DFT results

When the product complex (PC) for MoH(O)₂I + H₂ → MoH₂(O)₂ + HI (protolysis, gas phase) (singlet state) is calculated with ωB97X-D3(BJ), the r(Mo–I) of the scissile bond is 2.81 angstrom, the molybdenum-iodine bond order from Mayer analysis for the bond that the reaction breaks is 0.59, the H···H separation for the bond broken by the reaction is 3.99 angstrom, the Mayer bond order of the H-H bond cleaved in the reaction is 0.00, the Mo-H bond distance (bond that forms during the reaction) is 1.72 angstrom and the Mo-H Mayer bond order (bond formed by the reaction) is 0.87.